Simulation summary

## Be2ZnCd3S6 (P1)
PBEsol results
hole effective mass (harmonic mean over directions): 0.428 mₑ